First-principles data

| compound | space group | case | theory | cell volume per atom [Å³/atom] |
|---|---|---|---|---|
| Cs2U2O7 | No. 12 | (001)-plane biaxial strain: +0.75% | LDA | 18.7 |
| Mg6Si2NF | No. 225 | (111)-plane biaxial strain: -0.8% | HSE | 15.3 |
| W2SnSe4Te2 | No. 156 | - | r²SCAN+rVV10 | 24.0 |
| Nb2MoAl | No. 123 | - | GGA-PBEsol | 16.5 |